| compound | space group | system | method | remark | result |
|---|---|---|---|---|---|
| CdTe (cadmium telluride) | F-43m | APB on (110), after in-plane rigid-body translation from the ideal structure, 3% tensile strain normal to the plane, including work against the constant stress | LDA on r2SCAN geometries | not checked against measurements | fault energy 903 mJ/m² |
| Ir | Fm-3m | (111) nanotwin three interplanar spacings thick, both boundaries taken together | RPBE on r2SCAN geometries | not checked against measurements | fault energy 324 mJ/m² |
| SiC | F-43m | intrinsic SF on (111), 2% biaxial compressive strain in the plane | r2SCAN | not checked against measurements | fault energy -4.6 mJ/m² |
| AlN (aluminum nitride) | F-43m | (111) nanotwin three interplanar spacings thick, both boundaries taken together | PBEsol on r2SCAN geometries | not checked against measurements | fault energy -155 mJ/m² |
| Ti | P63/mmc | I_1 stacking fault on (0001), ε_∥ = +2% (biaxial, in-plane, tension positive) | LDA on r2SCAN geometries | not checked against measurements | fault energy 202 mJ/m² |
| Pd | Fm-3m | (111) coherent twin boundary, normal strain of +3% across the plane (positive = tensile), σ_⊥ held at the resulting value and its work included | PBEsol on r2SCAN geometries | not checked against measurements | fault energy 64.1 mJ/m² |
| Si | Fd-3m | (111) coherent twin boundary | HSE06 on r2SCAN geometries | not checked against measurements | fault energy 19.0 mJ/m² |
| Cd | P63/mmc | (0001) ESF | RPBE on r2SCAN geometries | not checked against measurements | fault energy 34.6 mJ/m² |
| ZnTe (zinc telluride) | F-43m | hexagonal stacking inclusion, four layers thick, on (111), both boundaries taken together | r2SCAN | not checked against measurements | fault energy 46.1 mJ/m²; fault energy before relaxation 47.6 mJ/m² |
| GaN (gallium nitride) | P63mc | I_2 stacking fault on (0001), n-type, carrier concentration 10×10²⁰ cm⁻³ | PBEsol on r2SCAN geometries | not checked against measurements | fault energy 27.7 mJ/m² |
| ZnSe (zinc selenide) | F-43m | APB on (112), with a lateral rigid-body shift off the ideal structure, averaged over both inequivalent boundaries | HSE06 on r2SCAN geometries | not checked against measurements; the two boundaries charge each other, so it depends on their spacing | fault energy 1935 mJ/m² |
| Re | P63/mmc | I1 stacking fault on (0001), under 2% tensile biaxial strain in the plane | RPBE on r2SCAN geometries | not checked against measurements | fault energy 45.0 mJ/m² |